Calculated properties

With r2SCAN+U, we obtain for tetragonal NiMn2O6 [P42/mnm] a transport spin polarization for the optimal current direction of 0.0 %, a maximum altermagnetic splitting ΔE_max of 0.00 eV, an avg. altermagnetic splitting ΔE_avg of 0.000 eV and an energy by which the lowest altermagnetic ordering is favored over its best non-AM competitor of -5.8 meV per magnetic atom. Calculations on orthorhombic ReCl4 [P21212] with r2SCAN+rVV10 yield a transport spin polarization for the optimal current direction of 0.0 %, a maximum altermagnetic splitting ΔE_max of 0.00 eV, an avg. altermagnetic splitting ΔE_avg of 0.000 eV and an energy by which the lowest altermagnetic ordering is favored over its best non-AM competitor of -2.8 meV per magnetic atom. Calculations on monoclinic FeO [C2/c] with r2SCAN+U yield a transport spin polarization for the optimal current direction of 0.0 %, a maximum altermagnetic splitting ΔE_max of 0.00 eV, an avg. altermagnetic splitting ΔE_avg of 0.000 eV and an energy by which the lowest altermagnetic ordering is favored over its best non-AM competitor of -18.7 meV per magnetic atom. Calculations on VO2(M) with r2SCAN+U yield a transport spin polarization for the optimal current direction of 0.0 %, a maximum altermagnetic splitting ΔE_max of 0.00 eV, an avg. altermagnetic splitting ΔE_avg of 0.000 eV and an energy by which the lowest altermagnetic ordering is favored over its best non-AM competitor of -24.7 meV per magnetic atom. With r2SCAN+U, we obtain for tetragonal Y2Mo2O7 [I41/a] a transport spin polarization for the optimal current direction of 0.0 %, a maximum altermagnetic splitting ΔE_max of 0.00 eV and an avg. altermagnetic splitting ΔE_avg of 0.000 eV. With r2SCAN+U, we obtain for 3R-CuCrO2 a transport spin polarization for the optimal current direction of 0.0 %, a maximum altermagnetic splitting ΔE_max of 0.00 eV and an avg. altermagnetic splitting ΔE_avg of 0.000 eV. With r2SCAN+U, we obtain for monoclinic Li2FeF5 [C2/c] a transport spin polarization for the optimal current direction of 0.0 %, a maximum altermagnetic splitting ΔE_max of 0.00 eV, an avg. altermagnetic splitting ΔE_avg of 0.000 eV and an energy by which the lowest altermagnetic ordering is favored over its best non-AM competitor of -0.3 meV per magnetic atom. With r²SCAN, we obtain for hexagonal RbCoBr3 [P63/mmc] a transport spin polarization for the optimal current direction of 0.0 %, a maximum altermagnetic splitting ΔE_max of 0.00 eV, an avg. altermagnetic splitting ΔE_avg of 0.000 eV and an energy by which the lowest altermagnetic ordering is favored over its best non-AM competitor of -357.9 meV per magnetic atom. With r2SCAN+U+rVV10, we obtain for orthorhombic MgCo2Cl6 [Pnnm] a transport spin polarization for the optimal current direction of 0.0 %, a maximum altermagnetic splitting ΔE_max of 0.00 eV, an avg. altermagnetic splitting ΔE_avg of 0.000 eV and an energy by which the lowest altermagnetic ordering is favored over its best non-AM competitor of -0.7 meV per magnetic atom. With r²SCAN, we obtain for orthorhombic LiLaMnTe3 [Cmcm] a transport spin polarization for the optimal current direction of 0.0 %, a maximum altermagnetic splitting ΔE_max of 0.00 eV, an avg. altermagnetic splitting ΔE_avg of 0.000 eV and an energy by which the lowest altermagnetic ordering is favored over its best non-AM competitor of -0.6 meV per magnetic atom. With r2SCAN+U+rVV10, we obtain for Mn(OH)Cl [Pnma] a transport spin polarization for the optimal current direction of 0.0 %, a maximum altermagnetic splitting ΔE_max of 0.00 eV, an avg. altermagnetic splitting ΔE_avg of 0.000 eV and an energy by which the lowest altermagnetic ordering is favored over its best non-AM competitor of -2.2 meV per magnetic atom. Calculations on monoclinic Na3NiCoMnO6 [Cm] with r2SCAN+U yield a transport spin polarization for the optimal current direction of 0.0 %, a maximum altermagnetic splitting ΔE_max of 0.00 eV and an avg. altermagnetic splitting ΔE_avg of 0.000 eV.